When Mn2CoAl [F-43m] is calculated with SCAN, the formation energy from the elements is -0.2 eV/atom.
We ran r2SCAN on SrLaAu3 [Cmcm] and found that its formation energy from the elements is -0.8 eV/atom.
When Zr3Pd3PtAs4 [Cm] is calculated with AM05 (remark: doubtful: it includes the strain energy of another functional's geometry), the formation energy from the elements is -0.7 eV/atom.
When a two-dimensional crystal of MgMn2Cl6 [C2/m] (layer count 1) is calculated with SevenNet-0 (machine-learned potential) (remark: not the ground state; doubtful: it includes the strain energy of another functional's geometry), the formation energy from the elements is -1.4 eV/atom.
We ran PBEsol on La2YMn4Sn4 [Immm] (remark: not the ground state) and found that its formation energy from the elements is -0.3 eV/atom.
We ran r2SCAN on LiAg3Lu4Te8 [P-3m1] and found that its formation energy from the elements is -1.1 eV/atom.
When a two-dimensional crystal of InSbSe [Cm] (layer count 1) is calculated with PET-OMat-S+D3(BJ) (machine-learned potential), the formation energy from the elements is -0.2 eV/atom.
When NbRh5 [Cmmm] is calculated with LDA (remark: doubtful: it includes the strain energy of another functional's geometry), the formation energy from the elements is -0.3 eV/atom.